First-principles data

Task: estimate the r2SCAN+SOC result for InZn4La in Cmmm.
Answer: volume 19.4 A^3/atom

Task: estimate the HSE06+D3 result for PtN2O2 in R-3m.
Answer: computed energy band gap 3.36 eV

Task: estimate the rev-vdW-DF2 result for Hf2Mo in P-3m1 (remark: doubtful: it includes the strain energy of another functional's geometry).
Answer: formation energy per atom 0.01 eV atom⁻¹

Task: estimate the PBEsol result for fergusonite NbLaO4 ((001) biaxial strain, ε_∥ = +2.4%, ε_⊥ = 0).
Answer: static k value 26.5
When unstrained NbLaO4 (C2/c) is measured, the static permittivity is 19.3 (ceramic, at microwave frequency).